Calculated properties

W on In's site near the interface of amorphous HfO2 on amorphous In3GaZn2O8, 1.3 Å into the amorphous In3GaZn2O8 from interface 1 / TASK (remark: one site in one model; a metastable level in HSE06; the glass itself may hold the carrier; includes a wider rearrangement of the stack; the same calculation in HSE06 missed its lab check) / thermodynamic transition level ε(+3/+2) relative to the valence band maximum of amorphous In3GaZn2O8: 1.67 eV / thermodynamic transition level ε(+2/+1) relative to the valence band maximum of amorphous In3GaZn2O8: 1.57 eV
an O vacancy with added N near the interface of amorphous Al2O3 on amorphous In3GaZn2O8, 2.6 Å into the amorphous In3GaZn2O8 from interface 1 / TASK (remark: one site in one model; the glass itself may hold the carrier; includes a wider rearrangement of the stack; the same calculation in HSE06 missed its lab check) / thermodynamic transition level ε(+3/+2) relative to the valence band maximum of amorphous In3GaZn2O8: 0.54 eV / thermodynamic transition level ε(+2/0) relative to the valence band maximum of amorphous In3GaZn2O8: 0.51 eV / thermodynamic transition level ε(+2/-1) relative to the valence band maximum of amorphous In3GaZn2O8: 0.66 eV